DFT results

Compound, Symmetry, Method, net magnetic moment μ [μB per atom]
monoclinic Fe2Cs2Br7, Cm, r2SCAN+U+rVV10, 0.0
monoclinic Ag2Sr2Ba3, C2/m, DFT (r2SCAN), 0.0
monoclinic OsSnLi4O6, C2, DFT (r2SCAN), 0.2
monoclinic RuMnP, Pm, DFT (r2SCAN), 0.0
Ba2MgPt, P3m1, r2SCAN+rVV10, 0.0
orthorhombic AuRh4Ti5, Pmmm, DFT (r2SCAN), 0.0
rhombohedral IrLa2Ba, R3m, DFT (r2SCAN), 0.0
triclinic Pu3BaCs2O12, P-1, DFT (r2SCAN), 0.1
monoclinic CoZr3P2, P21/m, DFT (r2SCAN), 0.0
monoclinic Mn3CoMgO8, Cm, r2SCAN+U, 0.5
monoclinic FePbKOF6, P21/m, r2SCAN+U, 0.0
NpO2F2, R-3m, r2SCAN+rVV10, 0.2
monoclinic UHgRb2Cl6, P21/m, r2SCAN+rVV10, 0.2
hexagonal MgSc4C2Se, P-6m2, DFT (r2SCAN), 0.0
triclinic AuCu2F8, P-1, r2SCAN+rVV10, 0.3
rhombohedral BiSr4O6, R-3c, DFT (r2SCAN), 0.0
monoclinic AuAgBa4, C2/c, r2SCAN+rVV10, 0.0
CaY2Ru, P4/mmm, DFT (r2SCAN), 0.0
SnSb3(PO4)4, Pm, DFT (r2SCAN), 0.0
Sr5Ca7, Pmm2, DFT (r2SCAN), 0.0
orthorhombic CuSr2, Pnma, r2SCAN+rVV10, 0.0